Calculated properties

Task: estimate the DFT-PBE result for La₂YbRu₂ (#65).
Answer: volume 26.2 Å³/atom

Task: estimate the DFT-r2SCAN result for LiMgPt (#187).
Answer: volume 14.7 Å³/atom